Calculated properties

With PBEsol, we obtain for C4 Ge2 Sn3 V3 [Pmm2] (lattice fixed to that of Sn3Si3C4Ge2) a calculated band gap of 0.00 eV. With r2SCAN+rVV10, we obtain for TiMoPt4Ag2 [P-4m2] (on the lattice of TiMoCo4Ag2) a density of states within about 0.2 eV of the Fermi level of 1.010 states/eV per atom. With MACE-MPA-0 (machine-learned potential), we obtain for Al1 Sb1 Si1 [P-3m1] a shear modulus (Hill average) of 20.77 GPa, a Young's modulus (Hill average) of 55.57 GPa, an elastic constant C11 of 87.68 GPa, an elastic constant C12 of 40.80 GPa, an elastic constant C13 of 39.99 GPa and an elastic constant C33 of 97.59 GPa. Calculations on ordered Hg0.375Mg0.625S0.875Se0.125 [P3m1] (+2% (0001) biaxial strain) with rSCAN yield an electron effective mass of 0.18 m_e.